Simulation summary

Formula; Case; Functional; Remark; (0/-1) charge transition level above the VBM of Si0.5Ge0.5 [eV]; (-1/-2) charge transition level above the VBM of Si0.5Ge0.5 [eV]
missing germanium atom near the interface of pseudomorphic Si0.5Ge0.5 on Si(001); depth in Si0.5Ge0.5 = 0.7 Å relative to interface 1, first-shell neighbours 1×Ge, 3×Si; DFT (r2SCAN); "one site in one model; a nearby site is lower; a lower state of another sort isn't counted; includes a wider rearrangement of the stack; the same calculation in HSE06 missed its lab check"; 0.17; 0.25